Computed values

Calculations on YTiN2 (P4/mmm, No. 123) with PBEsol (remark: doubtful: the cell and its end members may not have kept one structure) yield an YN–TiN mixing energy (Fm-3m endmembers as reference) of 266.9 meV/atom.